First-principles data

crystal, system, functional, remark, thermodynamically stable charge state across the entire band gap of Si [e]
oxygen vacancy near the HfSiO4/Si(001) interface, "depth 1.2 Å in the amorphous HfSiO4 from interface 2, the bottom (001) face of Si against HfSiO4, site with 1 Hf + 1 Si neighbours", HISS, one site in one model; shallow levels aren't counted, 0.00
Si dangling bond (backed by two O and one Si) with B in place of the Si near the interface of SiO2 on Si(001) (model 2), at a depth of 0.9 Å in amorphous SiO2 from interface 1, HISS, one site in one model; shallow levels aren't counted, 0.00